process e⁻ + HfCl2(NH3) → HfCl2⁻ + NH3 (DEA, gas phase) / r2SCAN-D4//ωB97X-D3(BJ) (remark: not checked against measurements) / thermodynamic threshold energy at 0 K -0.30 eV
the gas-phase dissociative ionization e⁻ + TaCl4Br → TaCl4 + Br⁺ + 2 e⁻ / ωB97M-V//ωB97X-D3(BJ) (remark: not checked against measurements) / thermodynamic threshold energy at 0 K 14.45 eV
e + CuCl(OH) → OH + CuCl+ + 2e (dissociative ionization, gas phase) / B2GP-PLYP-D3(BJ)//ωB97X-D3(BJ) (remark: not checked against measurements) / thermodynamic threshold energy at 0 K 11.94 eV
gas-phase negative ion formation via e⁻ + Zr(SiCl3)Cl3 → Zr(SiCl3)Cl2 + Cl⁻ / B2GP-PLYP-D3(BJ)//ωB97X-D3(BJ) (remark: not checked against measurements) / thermodynamic threshold energy at 0 K 1.10 eV
the gas-phase dissociative ionization e⁻ + NF2Cl → NF2⁺ + Cl + 2 e⁻ / PBE0-D3(BJ)//ωB97X-D3(BJ) (remark: not checked against measurements) / thermodynamic threshold energy at 0 K 13.12 eV
gas-phase dissociative ionization e⁻ + MgH(tBu) → Mg(tBu)⁺ + H + 2 e⁻ / ωB97M-V//ωB97X-D3(BJ) (remark: not checked against measurements) / thermodynamic threshold energy at 0 K 9.11 eV
the gas-phase dissociative ionization e⁻ + BCl(OH)2 → BCl(OH) + OH⁺ + 2 e⁻ / ωB97M-V//ωB97X-D3(BJ) (remark: not checked against measurements) / thermodynamic threshold energy at 0 K 19.32 eV
gas-phase dissociative ionization e⁻ + WOCl4(SMe2) → WOCl4⁺ + Me2S + 2 e⁻ / B2GP-PLYP-D3(BJ)//ωB97X-D3(BJ) (remark: not checked against measurements) / thermodynamic threshold energy at 0 K 11.19 eV
the gas-phase ion-pair formation e⁻ + AsH2(OEt) → AsH2⁻ + OEt⁺ (rearranged) + e⁻ / CCSD(T)//ωB97X-D3(BJ) (remark: not checked against measurements) / thermodynamic threshold energy at 0 K 7.97 eV
gas-phase dissociative electron attachment e⁻ + ZnCl(OMe) → ZnCl + OCH3⁻ / B2GP-PLYP-D3(BJ)//ωB97X-D3(BJ) (remark: not checked against measurements) / thermodynamic threshold energy at 0 K 1.99 eV
gas-phase dissociative electron attachment e⁻ + AuMe3(PMe3) → AuMe2(PMe3)⁻ (as loosely held pieces) + CH3 / B2GP-PLYP-D3(BJ)//ωB97X-D3(BJ) (remark: not checked against measurements) / thermodynamic threshold energy at 0 K 0.56 eV
polar dissociation of an isolated CoCl(CO) molecule to CoCl⁻ and CO⁺ by electron impact / ωB97M-V//ωB97X-D3(BJ) (remark: not checked against measurements) / thermodynamic threshold energy at 0 K 14.42 eV
gas-phase dissociative electron attachment e⁻ + InHMeCl → InHCl⁻ + CH3 / CCSD(T)//ωB97X-D3(BJ) (remark: not checked against measurements) / thermodynamic threshold energy at 0 K 0.47 eV
gas-phase negative ion formation via e⁻ + SiCl(SH) → Si(SH) + Cl⁻ / ωB97M-V//ωB97X-D3(BJ) (remark: not checked against measurements) / thermodynamic threshold energy at 0 K 0.85 eV
gas-phase negative ion formation via e⁻ + BBrI → BI + Br⁻ / B2GP-PLYP-D3(BJ)//ωB97X-D3(BJ) (remark: not checked against measurements) / thermodynamic threshold energy at 0 K -0.20 eV
gas-phase dissociative ionization e⁻ + AlMe2(acac) → AlMe(acac) + CH3⁺ + 2 e⁻, acac: acetylacetonato / r2SCAN-D4//ωB97X-D3(BJ) (remark: not checked against measurements) / thermodynamic threshold energy at 0 K 13.63 eV